Ba-Ag-Zn compound Ba3AgZn2 (space group P4/mmm) / r2SCAN / hyperbolic bandwidth: 0.00 eV / absorptive part ε_2 of the interband dielectric function averaged from 800 to 2500 nm: 21
Sr-Pd-Zn-In compound SrPdZn2In (space group Imm2) / r2SCAN / hyperbolic bandwidth: 0.00 eV / absorptive part ε_2 of the interband dielectric function averaged from 800 to 2500 nm: 42
La-Pt-Ga-Sn compound La2Pt4Ga3Sn (space group P-4m2) / r2SCAN / hyperbolic bandwidth: 0.00 eV / absorptive part ε_2 of the interband dielectric function averaged from 800 to 2500 nm: 42
NaTl2 (space group I4/mmm) / r2SCAN / hyperbolic bandwidth: 0.00 eV / absorptive part ε_2 of the interband dielectric function averaged from 800 to 2500 nm: 27
PtPb2 (space group I4/mcm) / r2SCAN / hyperbolic bandwidth: 0.00 eV / absorptive part ε_2 of the interband dielectric function averaged from 800 to 2500 nm: 52
Dy-Ni-Sn compound Dy2Ni2Sn (space group P4/mbm) / r2SCAN / hyperbolic bandwidth: 0.00 eV / absorptive part ε_2 of the interband dielectric function averaged from 800 to 2500 nm: 38
Y-Rh-Sn compound YRh3Sn2 (space group P6/mmm) / r2SCAN / hyperbolic bandwidth: 0.00 eV / absorptive part ε_2 of the interband dielectric function averaged from 800 to 2500 nm: 31
CaZr2S4 (calcium zirconium sulfide) (space group Cmcm) / r2SCAN / hyperbolic bandwidth: 0.52 eV / absorptive part ε_2 of the interband dielectric function averaged from 800 to 2500 nm: 9.6
La2Pd2Pt6P (lanthanum palladium platinum phosphide) (space group Amm2) / r2SCAN / hyperbolic bandwidth: 0.00 eV / absorptive part ε_2 of the interband dielectric function averaged from 800 to 2500 nm: 39
Pd2SnSb (palladium tin antimonide) (space group P-6m2) / r2SCAN / hyperbolic bandwidth: 0.00 eV / absorptive part ε_2 of the interband dielectric function averaged from 800 to 2500 nm: 34
La6CoRh2Pd (space group R3) / r2SCAN / hyperbolic bandwidth: 0.00 eV / absorptive part ε_2 of the interband dielectric function averaged from 800 to 2500 nm: 35
Ti2Ni9As (space group P4/mmm) / r2SCAN / hyperbolic bandwidth: 0.00 eV / absorptive part ε_2 of the interband dielectric function averaged from 800 to 2500 nm: 49